* W at the Σ3 (112)[1-10] symmetric tilt grain boundary in fcc Ir, substituting for Ir, 1.38 solute atoms per nm²: r2SCAN meta-GGA (remark: the solute's site lies off the boundary plane) closest W-Ir approach 2.65 Å, tungsten solute charge by Bader partitioning 1.35 e, increase in normal expansion over the pure, solute-free grain boundary 0.01 Å